Simulation summary

Task: estimate the LAK on r²SCAN geometries result for an O atom (bonded to 2 Ga and 1 Zn at 1.82 to 1.94 Å) (the higher in coupling of 2 such) in InGaZnO4 (amorphous, low density, 4.75 g/cm³) (melt-quench model no. 6, without defects) (remark: such values missed their lab check; a learned potential made the glass).
Answer: ¹⁷O quadrupole coupling C_Q (eQV_zz/h) 5.54 MHz